Simulation summary

Compound	Symmetry	System	Theory	Remark	Result
trigonal ScGe2SbS5	P3m1, No. 156	-	DFT (LDA)	-	formation energy -0.81 eV atom⁻¹
trigonal SnSi5C6	P3m1, No. 156	-	MACE-MPA-0 (machine-learned potential)	-	lowest optical-branch frequency at the BZ center (negative for an imaginary mode) 85.24 cm⁻¹
tetragonal GaAl2F9	P4/mmm, No. 123	-	AM05	-	theoretical E_g 5.11 eV
orthorhombic PdNi2	Immm, No. 71	-1% equibiaxial strain in (010)	MEAM (force field)	-	ΔE vs. the undeformed cell 1.531 meV atom⁻¹; average in-plane normal stress (+ tensile, − compressive) -2.010 GPa
GaAl2BN4	P1	-	PET-MAD-S 1.6 (machine-learned potential)	doubtful: the cells may differ in a second way, such as a distortion that only some of them made, so their differences needn't come from the stated change	polycrystalline transverse sound velocity 5.410 km/s; Debye temperature (elastic) 832.7 K
Ag2Ni3	R-3m	-	MACE-MPA-0 (machine-learned potential)	-	elastic modulus C44 30.86 GPa; Poisson's ratio (Hill) 0.349; longitudinal acoustic velocity (polycrystalline average) 4.553 km/s; polycrystalline transverse sound velocity 2.192 km/s; Debye temperature (elastic) 305.7 K
tetragonal ZrSi5N8	I-4, No. 82	-	GFN1-xTB (tight binding)	-	bulk modulus 194 GPa
Ca3ZrSn2O9	Cmmm	-	r2SCAN+rVV10	-	electron effective mass 0.33 m_0